Computed values

Y6TeO12 (space group No. 148) / DFT (r2SCAN) / root-mean-square displacement of Y along one axis at 298 K: 0.064 Å / root-mean-square displacement of Te along one axis at 298 K: 0.051 Å / root-mean-square displacement of O along one axis at 298 K: 0.076 Å